## H4SnP2F2 (No. 12)
r²SCAN+D3(BJ) results
remark: without LO-TO splitting
top zone-centre optical mode: 2489 1/cm